| Compound | Symmetry | Case | Functional | Remark | DOS within ~0.4 eV of EF [states/eV per atom] |
|---|---|---|---|---|---|
| Hf2WCr3 | R-3m | Zr substituting for Hf, 25% Zr | M06-SX | - | 0.365 |
| Sc2Co3Al | No. 166 | - | r2SCAN | - | 1.169 |
| Pd5AuIn2 | I4/mmm | - | PBEsol | doubtful | 0.512 |
| HfZrTaSi6 | No. 3 | neutral hafnium-site vacancy, 36-atom simulation cell | r2SCAN | - | 0.312 |
| TiS (titanium monosulfide) | No. 187 | scandium substitutional on titanium, substituted fraction x = 1/18 | r²SCAN+rVV10+SOC | - | 0.383 |
| Ti2Si2MoC5 | No. 156 | platinum substitutional on titanium (site 1 of 2), substituted fraction x = 1/8 | rMS-RPBEl | - | 0.250 |
| Ti7Nb3Ga3Sb3 | No. 189 | neutral titanium-site vacancy (8-fold site), 32-atom simulation cell | HSE06 | - | 0.585 |
| TiPtAl | No. 194 | - | r²SCAN+SOC | - | 0.684 |